First-principles data

Crystal  Space group  Functional  Result
Y2Ni2Al  C2/c  DFT (r2SCAN)  shortest Ni–Ni bond length 2.46 Å; Ni–Al nearest-neighbor distance 2.53 Å; Y–Ni nearest-neighbor distance 2.85 Å
Sr5Bi2  C2/c  r2SCAN+rVV10  Sr–Bi nearest-neighbor distance 3.37 Å
Gd2US5  Pnma  DFT (r2SCAN)  U–S nearest-neighbor distance 2.65 Å; Gd–S nearest-neighbor distance 2.82 Å
In₄Ca₉  I4/m, tetragonal  DFT (r2SCAN)  Ca–In nearest-neighbor distance 3.21 Å
RuNiV₂  P4/mmm, tetragonal  DFT (r2SCAN)  V–Ni nearest-neighbor distance 2.58 Å; V–Ru nearest-neighbor distance 2.58 Å
Ba2AuGe3  Fmmm  DFT (r2SCAN)  shortest Ge–Ge bond length 2.51 Å; Au–Ge nearest-neighbor distance 2.57 Å; Ba–Ge nearest-neighbor distance 3.51 Å; Ba–Au nearest-neighbor distance 3.56 Å
NpS₂  Fm3̄m, cubic  DFT (r2SCAN)  Np–S nearest-neighbor distance 2.81 Å
AlRu₃Sc₃Ge₂  P6̄2m, hexagonal  DFT (r2SCAN)  Ru–Al nearest-neighbor distance 2.49 Å; Ru–Ge nearest-neighbor distance 2.64 Å; Sc–Ge nearest-neighbor distance 2.74 Å
KPuTe4  P4/nbm  r2SCAN+rVV10  shortest Te–Te bond length 2.79 Å; Pu–Te nearest-neighbor distance 3.25 Å; K–Te nearest-neighbor distance 3.61 Å
RhLiNa₂H₆  P3̄m1, trigonal  DFT (r2SCAN)  Rh–H nearest-neighbor distance 1.66 Å; Li–H nearest-neighbor distance 2.00 Å; Na–H nearest-neighbor distance 2.38 Å
ULi₈Se₆  R3̄, rhombohedral  DFT (r2SCAN)  Li–Se nearest-neighbor distance 2.52 Å; U–Se nearest-neighbor distance 2.85 Å
Ga₃Ru₂Ca₂  C2/m, monoclinic  DFT (r2SCAN)  Ru–Ga nearest-neighbor distance 2.47 Å; Ca–Ru nearest-neighbor distance 2.91 Å
ScRh3B  Pm-3m  DFT (r2SCAN)  Rh–B nearest-neighbor distance 2.05 Å; Sc–Rh nearest-neighbor distance 2.89 Å
ordered SnAs₀.₈P₀.₂  I4/mmm, tetragonal  DFT (r2SCAN)  Sn–P nearest-neighbor distance 2.77 Å; Sn–As nearest-neighbor distance 2.84 Å
UKO₃I  P2₁/m, monoclinic  DFT (r2SCAN)  U–O nearest-neighbor distance 1.82 Å; K–O nearest-neighbor distance 2.69 Å; U–I nearest-neighbor distance 3.28 Å
V2WSe2S4  P3m1  r2SCAN+rVV10  V–S nearest-neighbor distance 2.37 Å; W–Se nearest-neighbor distance 2.52 Å